Computed values

Task: estimate the scalar-relativistic ωB97M-V result for an isolated pair of neutral Ta and Ir atoms (lowest electronic state found, classical scattering by the repulsive part of the potential, by centre-of-mass energy) (remark: not checked against measurements).
Answer: momentum-transfer cross section at 100 eV 5.06 Å², momentum-transfer cross section at 300 eV 3.50 Å², momentum-transfer cross section at 1000 eV 2.15 Å² and momentum-transfer cross section at 3000 eV 1.28 Å²

Q: What does harmonic transition-state theory on optB88-vdW//rev-vdW-DF2 give for the reaction Al(CH3)I2* → Al(CH3)I* + I* on Al-terminated Al3Ta(110) (remark: the same calculation in rev-vdW-DF2 missed its lab check on barriers)?
A: The log10 k<sub>f</sub>(200 °C) in s⁻¹ is 9.5, the log10 k<sub>f</sub>(300 °C) in s⁻¹ is 10.0, the log10 k<sub>f</sub>(400 °C) in s⁻¹ is 10.4, the base-10 logarithm of the per-site reverse rate constant in s⁻¹ at 300 °C and unit coverages is 11.7 and the log10 of the reactive sticking coefficient at 300 °C is 0.0.

Task: estimate the ωB97X-D3(BJ) result for gaseous SO2Cl⁻ (singlet, anion of: chlorodioxosulfur).
Answer: distance between the central S atom and a coordinating O atom 1.452 Å, d(S–Cl) 2.449 Å, angle Cl-S-O 102 ° and O–S–O angle 114 °

Q: What does transition-state theory on optB88-vdW//r2SCAN+rVV10 give for the reaction Si-H* + Mo(PhEt)2 → Si-Mo(PhEt)(PhEt·H)* (Mo(PhEt)2 = bis(ethylbenzene)molybdenum) on Si(100) (2×1) reconstructed surface with every dimer atom capped by one H (1.18 nm² supercell, gas pressure 10 Pa) (remark: r2SCAN+rVV10 missed its lab check on sticking probabilities; a lower path may exist; a structure isn't fully relaxed; an electron probably moves on adsorption; crowded by its periodic images; the product can fall back, so it assumes a further step that takes 1 s; the saddle may be that of another motion)?
A: The log10 of the net turnover frequency in s⁻¹ at 150 °C, neglecting competing reactions is -15.1, the log10 of the net turnover frequency in s⁻¹ at 250 °C, neglecting competing reactions is -15.1, the log10 of the net turnover frequency in s⁻¹ at 350 °C, neglecting competing reactions is -15.0 and the log10 of the net turnover frequency in s⁻¹ at 450 °C, neglecting competing reactions is -15.0.

Q: What does DFT (r2SCAN) give for Ru on the Al site (Ru<sub>Al</sub>) in ordered Ga<sub>0.125</sub>Al<sub>0.875</sub>N in Cm, monoclinic (chemically ordered alloy, 4b site, 4 N neighbors, mean bond length 1.89 Å)?
A: The nearest-neighbour distance d<sub>NN</sub> of Ru (neighbour: N), charge 0 is 2.04 Å, the off-centre displacement of the Ru atom at charge 0 is 0.22 Å, the nearest-neighbour distance d<sub>NN</sub> of Ru (neighbour: N), charge -2 is 2.16 Å and the off-centre displacement of the Ru atom at charge -2 is 0.30 Å.

Task: estimate the collision-limit rate theory on PBE0-D3(BJ)//ωB97X-D3(BJ) result for the gas-phase protolysis CuI + N2H4 → Cu(NH2NH) + HI (remark: the same calculation in ωB97M-V missed its lab check on rates; no saddle was found, and the real rate may be far lower; the pair may be trapped as a complex).
Answer: upper bound on log10 k<sub>HPL</sub> at 100 °C (k in cm³/molecule/s) -35.1, upper bound on log10 k<sub>HPL</sub> at 200 °C (k in cm³/molecule/s) -29.5, upper bound on log10 k<sub>HPL</sub> at 300 °C (k in cm³/molecule/s) -25.9 and upper bound on log10 k<sub>HPL</sub> at 400 °C (k in cm³/molecule/s) -23.3

Q: What does RPBE//rev-vdW-DF2 give for the ε-TaN(10-11) surface reaction TaNI<sub>4</sub>(ad) + H(ad) → TaNI<sub>3</sub>(ad) + HI(ad) (N termination) (remark: this method puts whole depositions too far uphill)?
A: The reaction energy relative to isolated adsorbed species, without coadsorbate interactions is 1.29 eV.

Task: estimate the harmonic transition-state theory on rev-vdW-DF2 result for the reaction CH3CH2OH* → CH2CH2OH* + H* on Cu(111) (remark: this method missed its lab check on barriers).
Answer: log10 k<sub>f</sub>(200 °C) in s⁻¹ -2.1, log10 k<sub>f</sub>(300 °C) in s⁻¹ 0.3, log10 k<sub>f</sub>(400 °C) in s⁻¹ 2.0, base-10 logarithm of the per-site reverse rate constant in s⁻¹ at 300 °C and unit coverages 7.2 and log10 of the reactive sticking coefficient at 300 °C -11.7